DFT results

| Formula | Symmetry | Functional | Remark | Formation enthalpy [eV atom⁻¹] | experiment |
|---|---|---|---|---|---|
| CrCs$_2$OBr$_5$ | No. 107 | r2SCAN+rVV10 | doubtful: it includes the strain energy of another functional's geometry | -1.61 | - |
| AlIn$_3$Zn$_2$O$_8$ | No. 166 | PBEsol | - | -1.83 | - |
| C8H7NO2 | P21 | r2SCAN+D4 | - | -0.27 | - |
| magnesium sulphide (MgS) | No. 156 | PET-OMat-S+D3(BJ) (machine-learned potential) | - | -1.50 | MgS (niningerite, Fm-3m): formation enthalpy -348 kJ/mol (298.15 K) |
| Au4Ga3Bi3 | P3m1 | AM05 | - | -0.04 | - |
| Zn$_3$Hg$_2$SSe$_4$ | No. 160 | r2SCAN+D3(BJ) | doubtful: it includes the strain energy of another functional's geometry | -0.57 | - |
| La2Cu3AlSn4 | P-4m2 | HSE06 | doubtful: it includes the strain energy of another functional's geometry | -0.53 | - |
| Al$_4$Ga$_2$N$_5$P | No. 156 | LDA | - | -1.09 | - |
| GaMnO$_3$ | No. 194 | PBEsol | - | -1.73 | - |
| thallium antimony ditelluride (TlSbTe$_2$) | No. 160 | PET-OMat-S (machine-learned potential) | - | -0.23 | - |
| NaKRbSb | No. 164 | SCAN | - | -0.51 | - |
| Y3Co2Zn | P4/mmm | PET-OMat-S (machine-learned potential) | - | -0.21 | - |